DFT results

β-Ga₂O₃ [C2/m], Li-on-Ga substitution, Ga_tet site, -2 charge state, n_def = 1×10²⁰ cm⁻³, scattering by free carriers not included
functional: r²SCAN + T-matrix and Boltzmann transport
remark: this method missed its lab check on dopants that give free carriers; the defect's scattering is probably a little low; the change in the bonds probably reaches beyond the atoms calculated; the longest shear waves are probably too slow
mean phonon-defect scattering rate from the force-constant change alone (1 THz): 0.33 ns⁻¹

cubic BP, O-on-P substitution, charge +1, defect conc. 1E20 cm-3, w/o free-carrier scattering
functional: r²SCAN + T-matrix and Boltzmann transport
remark: this method missed its lab check on dopants that give free carriers
mean phonon-defect scattering rate from the force-constant change alone (1.5 THz): 0.098 ns⁻¹
mean phonon-defect scattering rate from the force-constant change alone (2 THz): 0.32 ns⁻¹
mean phonon-defect scattering rate from the force-constant change alone (3 THz): 1.8 ns⁻¹
mean phonon-defect scattering rate from the force-constant change alone (4 THz): 7.2 ns⁻¹
mean phonon-defect scattering rate from the force-constant change alone (6 THz): 100 ns⁻¹
mean phonon-defect scattering rate from the force-constant change alone (8 THz): 89 ns⁻¹

alpha-Al₂O₃, Si-on-O substitution, charge state +4, off-site Si (interstitial–vacancy-like), free-carrier scattering neglected, defect concentration 1×10²⁰ cm⁻³
functional: PBEsol (partly with r²SCAN force constants) + T-matrix and Boltzmann transport
remark: the same calculation in r2SCAN missed its lab check on dopants that give free carriers; the defect's scattering is probably a little low
mean phonon-defect scattering rate from the force-constant change alone (2 THz): 4.1 ns⁻¹
mean phonon-defect scattering rate from the force-constant change alone (3 THz): 27 ns⁻¹
mean phonon-defect scattering rate from the force-constant change alone (4 THz): 230 ns⁻¹
mean phonon-defect scattering rate from the force-constant change alone (6 THz): 330 ns⁻¹
mean phonon-defect scattering rate from the force-constant change alone (8 THz): 290 ns⁻¹
mean phonon-defect scattering rate from the force-constant change alone (12 THz): 290 ns⁻¹

MgO [Fm3̄m], Ge-on-Mg substitution, with 1 × 10²⁰ cm⁻³ of charge-neutral defects
functional: HSE06 (partly with r²SCAN force constants) + T-matrix and Boltzmann transport
remark: the same calculation in r2SCAN missed its lab check
mean phonon-defect scattering rate from the force-constant change alone (2 THz): 0.12 ns⁻¹
mean phonon-defect scattering rate from the force-constant change alone (3 THz): 0.72 ns⁻¹
mean phonon-defect scattering rate from the force-constant change alone (4 THz): 3.2 ns⁻¹
mean phonon-defect scattering rate from the force-constant change alone (6 THz): 89 ns⁻¹
mean phonon-defect scattering rate from the force-constant change alone (8 THz): 96 ns⁻¹
mean phonon-defect scattering rate from the force-constant change alone (12 THz): 130 ns⁻¹

wurtzite AlN [P63mc], As on N's site, neutral, 1e20 defects/cm³
functional: HSE06 (partly with r²SCAN force constants) + T-matrix and Boltzmann transport
remark: the same calculation in r2SCAN missed its lab check
mean phonon-defect scattering rate from the force-constant change alone (2 THz): 0.31 ns⁻¹
mean phonon-defect scattering rate from the force-constant change alone (3 THz): 2.0 ns⁻¹
mean phonon-defect scattering rate from the force-constant change alone (4 THz): 9.0 ns⁻¹
mean phonon-defect scattering rate from the force-constant change alone (6 THz): 150 ns⁻¹
mean phonon-defect scattering rate from the force-constant change alone (8 THz): 110 ns⁻¹
mean phonon-defect scattering rate from the force-constant change alone (12 THz): 85 ns⁻¹

zincblende InAs [F4̄3m], Y-on-In substitution, with 1 × 10²⁰ cm⁻³ of charge-neutral defects
functional: HSE06 (partly with r²SCAN force constants) + T-matrix and Boltzmann transport
remark: the same calculation in r2SCAN missed its lab check
mean phonon-defect scattering rate from the force-constant change alone (0.5 THz): 0.21 ns⁻¹
mean phonon-defect scattering rate from the force-constant change alone (1 THz): 7.7 ns⁻¹
mean phonon-defect scattering rate from the force-constant change alone (1.5 THz): 68 ns⁻¹
mean phonon-defect scattering rate from the force-constant change alone (2 THz): 25 ns⁻¹

4H-SiC [P63mc], Be on C's site, 4H polytype, quasi-cubic (k) C site, charge -2, no free-carrier scattering, 1e20 defects/cm³
functional: HSE06 (partly with r²SCAN force constants) + T-matrix and Boltzmann transport
remark: the same calculation in r2SCAN missed its lab check on dopants that give free carriers; the defect's scattering is probably a little low; the change in the bonds probably reaches beyond the atoms calculated
mean phonon-defect scattering rate from the force-constant change alone (2 THz): 0.15 ns⁻¹
mean phonon-defect scattering rate from the force-constant change alone (3 THz): 0.78 ns⁻¹
mean phonon-defect scattering rate from the force-constant change alone (4 THz): 2.7 ns⁻¹
mean phonon-defect scattering rate from the force-constant change alone (6 THz): 23 ns⁻¹
mean phonon-defect scattering rate from the force-constant change alone (8 THz): 140 ns⁻¹
mean phonon-defect scattering rate from the force-constant change alone (12 THz): 110 ns⁻¹

beta-Si3N4 [P63/m], Fe on Si's site, charge -1, 5 unpaired electrons, no free-carrier scattering, 1e20 defects/cm³
functional: PBEsol (partly with r²SCAN force constants) + T-matrix and Boltzmann transport
remark: the same calculation in r2SCAN missed its lab check on dopants that give free carriers; the defect's scattering is probably a little low; leaves out scattering by the defect's spin or reorientation; this method makes the pure crystal's conductivity far too high
mean phonon-defect scattering rate from the force-constant change alone (2 THz): 0.58 ns⁻¹
mean phonon-defect scattering rate from the force-constant change alone (3 THz): 5.3 ns⁻¹
mean phonon-defect scattering rate from the force-constant change alone (4 THz): 9.3 ns⁻¹
mean phonon-defect scattering rate from the force-constant change alone (6 THz): 86 ns⁻¹
mean phonon-defect scattering rate from the force-constant change alone (8 THz): 120 ns⁻¹
mean phonon-defect scattering rate from the force-constant change alone (12 THz): 87 ns⁻¹

wurtzite GaN, Hg-on-Ga substitution, charge -1, defect conc. 1E20 cm-3, w/o free-carrier scattering
functional: PBEsol (partly with r²SCAN force constants) + T-matrix and Boltzmann transport
remark: the same calculation in r2SCAN missed its lab check on dopants that give free carriers; the defect's scattering is probably a little low; from a small supercell, whose images affect the defect strongly
mean phonon-defect scattering rate from the force-constant change alone (1 THz): 0.060 ns⁻¹
mean phonon-defect scattering rate from the force-constant change alone (1.5 THz): 0.34 ns⁻¹
mean phonon-defect scattering rate from the force-constant change alone (2 THz): 1.5 ns⁻¹
mean phonon-defect scattering rate from the force-constant change alone (3 THz): 71 ns⁻¹
mean phonon-defect scattering rate from the force-constant change alone (4 THz): 60 ns⁻¹
mean phonon-defect scattering rate from the force-constant change alone (6 THz): 46 ns⁻¹

C [Fd3̄m], interstitial Cu atom, charge +1, defect conc. 1E20 cm-3, w/o free-carrier scattering
functional: HSE06 (partly with r²SCAN force constants) + T-matrix and Boltzmann transport
remark: the same calculation in r2SCAN missed its lab check on dopants that give free carriers; from a small supercell, whose images affect the defect strongly
mean phonon-defect scattering rate from the force-constant change alone (4 THz): 130 ns⁻¹
mean phonon-defect scattering rate from the force-constant change alone (6 THz): 1900 ns⁻¹
mean phonon-defect scattering rate from the force-constant change alone (8 THz): 450 ns⁻¹
mean phonon-defect scattering rate from the force-constant change alone (12 THz): 160 ns⁻¹
mean phonon-defect scattering rate from the force-constant change alone (16 THz): 240 ns⁻¹
mean phonon-defect scattering rate from the force-constant change alone (24 THz): 240 ns⁻¹

wurtzite ZnO [P6₃mc], N-on-O substitution, charge -1, defect conc. 1E20 cm-3, w/o free-carrier scattering
functional: HSE06 (partly with r²SCAN force constants) + T-matrix and Boltzmann transport
remark: the same calculation in r2SCAN missed its lab check on dopants that give free carriers; the defect's scattering is probably a little low; the longest shear waves are probably too slow
mean phonon-defect scattering rate from the force-constant change alone (0.5 THz): 0.0035 ns⁻¹
mean phonon-defect scattering rate from the force-constant change alone (1 THz): 0.055 ns⁻¹

zinc-blende GeSi [F-43m], Hf on Si's site, ordered model, neutral, 1e20 defects/cm³
functional: r²SCAN + T-matrix and Boltzmann transport
remark: this method missed its lab check; the real, disordered material conducts heat much less well
mean phonon-defect scattering rate from the force-constant change alone (0.5 THz): 0.058 ns⁻¹
mean phonon-defect scattering rate from the force-constant change alone (1 THz): 1.1 ns⁻¹
mean phonon-defect scattering rate from the force-constant change alone (1.5 THz): 7.9 ns⁻¹
mean phonon-defect scattering rate from the force-constant change alone (2 THz): 54 ns⁻¹
mean phonon-defect scattering rate from the force-constant change alone (3 THz): 140 ns⁻¹
mean phonon-defect scattering rate from the force-constant change alone (4 THz): 78 ns⁻¹

GaInZnO₄ [R3m], Hf-on-Ga substitution, ordered cell, defect charge +1, defect density 1e20 cm⁻³, scattering by free carriers not included
functional: HSE06 (partly with r²SCAN force constants) + T-matrix and Boltzmann transport
remark: the same calculation in r2SCAN missed its lab check on dopants that give free carriers; the defect's scattering is probably a little low; the real, disordered material conducts heat much less well
mean phonon-defect scattering rate from the force-constant change alone (0.5 THz): 0.0035 ns⁻¹
mean phonon-defect scattering rate from the force-constant change alone (1 THz): 0.054 ns⁻¹
mean phonon-defect scattering rate from the force-constant change alone (1.5 THz): 0.28 ns⁻¹
mean phonon-defect scattering rate from the force-constant change alone (2 THz): 0.96 ns⁻¹
mean phonon-defect scattering rate from the force-constant change alone (3 THz): 31 ns⁻¹
mean phonon-defect scattering rate from the force-constant change alone (4 THz): 19 ns⁻¹

BN [F-43m], F on N's site, charge +2, no free-carrier scattering, 1e20 defects/cm³
functional: PBEsol (partly with r²SCAN force constants) + T-matrix and Boltzmann transport
remark: the same calculation in r2SCAN missed its lab check on dopants that give free carriers; the defect's scattering is probably a little low
mean phonon-defect scattering rate from the force-constant change alone (3 THz): 0.45 ns⁻¹
mean phonon-defect scattering rate from the force-constant change alone (4 THz): 1.8 ns⁻¹
mean phonon-defect scattering rate from the force-constant change alone (6 THz): 27 ns⁻¹
mean phonon-defect scattering rate from the force-constant change alone (8 THz): 360 ns⁻¹
mean phonon-defect scattering rate from the force-constant change alone (12 THz): 29 ns⁻¹
mean phonon-defect scattering rate from the force-constant change alone (16 THz): 83 ns⁻¹

cubic InP [F4̄3m], Cd-on-In substitution, charge -1, defect conc. 1E20 cm-3, w/o free-carrier scattering
functional: HSE06 (partly with r²SCAN force constants) + T-matrix and Boltzmann transport
remark: the same calculation in r2SCAN missed its lab check on dopants that give free carriers; the defect's scattering is probably a little low
mean phonon-defect scattering rate from the force-constant change alone (0.5 THz): 0.0067 ns⁻¹
mean phonon-defect scattering rate from the force-constant change alone (1 THz): 0.16 ns⁻¹
mean phonon-defect scattering rate from the force-constant change alone (1.5 THz): 3.3 ns⁻¹
mean phonon-defect scattering rate from the force-constant change alone (2 THz): 26 ns⁻¹
mean phonon-defect scattering rate from the force-constant change alone (3 THz): 25 ns⁻¹

diamond cubic Si [Fd3̄m], substitutional Ta dopant, defect charge +1, Ta in a relaxed off-site position, scattering by free carriers excluded, 1e20 defects per cm³
functional: r²SCAN + T-matrix and Boltzmann transport
remark: this method missed its lab check on dopants that give free carriers
mean phonon-defect scattering rate from the force-constant change alone (1 THz): 0.25 ns⁻¹
mean phonon-defect scattering rate from the force-constant change alone (1.5 THz): 1.4 ns⁻¹
mean phonon-defect scattering rate from the force-constant change alone (2 THz): 5.8 ns⁻¹
mean phonon-defect scattering rate from the force-constant change alone (3 THz): 92 ns⁻¹
mean phonon-defect scattering rate from the force-constant change alone (4 THz): 140 ns⁻¹
mean phonon-defect scattering rate from the force-constant change alone (6 THz): 100 ns⁻¹